Computed values

GaN, Be_Ga–V_Ga pair, charge state -2, total spin 1, approximate point group C1 by DFT-HSE06 -> total net spin on beryllium atoms -0.01 electrons, total net spin on gallium atoms -0.02 electrons, total net spin on nitrogen atoms 2.02 electrons